Calculated properties

Calculations on LiCo(PO4)F (P-1) with r²SCAN+U yield a free path beyond which half of the heat is carried at 300 K by the Boltzmann equation in r2SCAN+U of 22.4 nm and a share of the heat-carrying phonons' scattering that is by four-phonon collisions at 300 K by the Boltzmann equation in r2SCAN+U of 11.8 %. With r²SCAN+U, we obtain for manganese aluminum oxide (Pnma, no. 62) a free path beyond which half of the heat is carried at 300 K by the Boltzmann equation in r2SCAN+U of 27.9 nm and a share of the heat-carrying phonons' scattering that is by four-phonon collisions at 300 K by the Boltzmann equation in r2SCAN+U of 4.9 %. With r²SCAN+U, we obtain for CuHg3O4 (C2/c, no. 15) a free path beyond which half of the heat is carried at 300 K by the Boltzmann equation in r2SCAN+U of 7.4 nm and a share of the heat-carrying phonons' scattering that is by four-phonon collisions at 300 K by the Boltzmann equation in r2SCAN+U of 14.0 %. Calculations on AgCuO2 (C2/m, no. 12) with r²SCAN+U yield a free path beyond which half of the heat is carried at 300 K by the Boltzmann equation in r2SCAN+U of 12.5 nm and a share of the heat-carrying phonons' scattering that is by four-phonon collisions at 300 K by the Boltzmann equation in r2SCAN+U of 16.6 %. Calculations on LaCrTeO6 (P-31c, no. 163) with r²SCAN+U yield a free path beyond which half of the heat is carried at 300 K by the Boltzmann equation in r2SCAN+U of 25.2 nm, a share of the heat-carrying phonons' scattering that is by four-phonon collisions at 300 K by the Boltzmann equation in r2SCAN+U of 4.0 % and a rise in the lattice thermal conductivity in r2SCAN+U at 300 K with one isotope of each element of 0.7 %. Calculations on trirutile-type nickel tantalate with r²SCAN+U yield a free path beyond which half of the heat is carried at 300 K by the Boltzmann equation in r2SCAN+U of 20.1 nm and a share of the heat-carrying phonons' scattering that is by four-phonon collisions at 300 K by the Boltzmann equation in r2SCAN+U of 11.9 %. With r²SCAN+U, we obtain for AlMoO4 (Cmmm, no. 65) a free path beyond which half of the heat is carried at 300 K by the Boltzmann equation in r2SCAN+U of 32.5 nm and a share of the heat-carrying phonons' scattering that is by four-phonon collisions at 300 K by the Boltzmann equation in r2SCAN+U of 4.7 %. With r²SCAN+U, we obtain for ordered Rb0.5Na0.5MoO2 (P2/m, no. 10) a free path beyond which half of the heat is carried at 300 K by the Boltzmann equation in r2SCAN+U of 4.5 nm and a share of the heat-carrying phonons' scattering that is by four-phonon collisions at 300 K by the Boltzmann equation in r2SCAN+U of 20.0 %. Calculations on LuTiO3 (Pnma) with r²SCAN+U yield a free path beyond which half of the heat is carried at 300 K by the Boltzmann equation in r2SCAN+U of 32.6 nm and a share of the heat-carrying phonons' scattering that is by four-phonon collisions at 300 K by the Boltzmann equation in r2SCAN+U of 8.8 %. Calculations on dicalcium cuprate (Immm, no. 71) with r²SCAN+U yield a free path beyond which half of the heat is carried at 300 K by the Boltzmann equation in r2SCAN+U of 17.9 nm and a share of the heat-carrying phonons' scattering that is by four-phonon collisions at 300 K by the Boltzmann equation in r2SCAN+U of 8.6 %. With r²SCAN+U, we obtain for SnV3O8 (P1, no. 1) a free path beyond which half of the heat is carried at 300 K by the Boltzmann equation in r2SCAN+U of 52.7 nm and a share of the heat-carrying phonons' scattering that is by four-phonon collisions at 300 K by the Boltzmann equation in r2SCAN+U of 2.0 %. Calculations on LaMoO4 (C2/c, no. 15) with r²SCAN+U yield a free path beyond which half of the heat is carried at 300 K by the Boltzmann equation in r2SCAN+U of 15.1 nm and a share of the heat-carrying phonons' scattering that is by four-phonon collisions at 300 K by the Boltzmann equation in r2SCAN+U of 8.4 %. Calculations on ordered W0.5Mo0.5O2 (Cmmm, no. 65) with r²SCAN+U yield a free path beyond which half of the heat is carried at 300 K by the Boltzmann equation in r2SCAN+U of 71.3 nm and a share of the heat-carrying phonons' scattering that is by four-phonon collisions at 300 K by the Boltzmann equation in r2SCAN+U of 3.3 %. Calculations on La12Cu6O25 (C2, no. 5) with r²SCAN+U yield a free path beyond which half of the heat is carried at 300 K by the Boltzmann equation in r2SCAN+U of 14.3 nm and a share of the heat-carrying phonons' scattering that is by four-phonon collisions at 300 K by the Boltzmann equation in r2SCAN+U of 12.9 %. Calculations on NiV2O6 (C2/c) with r²SCAN+U yield a free path beyond which half of the heat is carried at 300 K by the Boltzmann equation in r2SCAN+U of 7.3 nm and a share of the heat-carrying phonons' scattering that is by four-phonon collisions at 300 K by the Boltzmann equation in r2SCAN+U of 24.0 %. Calculations on BaCr2VO6 (C2/m) with r²SCAN+U yield a free path beyond which half of the heat is carried at 300 K by the Boltzmann equation in r2SCAN+U of 16.2 nm and a share of the heat-carrying phonons' scattering that is by four-phonon collisions at 300 K by the Boltzmann equation in r2SCAN+U of 3.8 %.